First-principles data

We ran GGA-PBEsol on HfTi2Fe3Rh3Ga3 in #44 and found that its V/N is 13.3 Å³ per atom. When CaMg5Ga2 in #71 is calculated with TM, the electronic density of states near the Fermi level (within about 0.2 eV) is 0.380 states/eV per atom. We ran GGA-PBEsol on Nb2CuAl3 in #166 and found that its G_Hill is 120.4 GPa, its polycrystalline Young's modulus (Hill) is 289.2 GPa, its stiffness matrix element C11 is 315.6 GPa, its stiffness matrix element C12 is 70.31 GPa, its stiffness matrix element C13 is 85.19 GPa and its stiffness matrix element C33 is 341.3 GPa. When Ti3V2Co3 in #71 is calculated with GGA-PBEsol, the ΔH_f is -0.30 eV per atom.